(100)-oriented K₃NdV₂O₈ surface (space group P2₁/m, no. 11), terminated by a half-occupied layer of K, with O beneath, from the bulk band edges by DFT (r2SCAN) (remark: 4f levels left out) → ionization potential (IP) 5.10 eV